Crystal; Space group; Functional; VB1–VB2 splitting [eV]
CsGeKSSe2; C2/m, monoclinic; r2SCAN+rVV10; 0.01
C18H13BrS; P-1, triclinic; r2SCAN+rVV10; 0.12
IrPaS4; Cccm, orthorhombic; DFT-r2SCAN; 0.03
Cs2LiRhI6; P-3m1; r2SCAN+rVV10; 0.12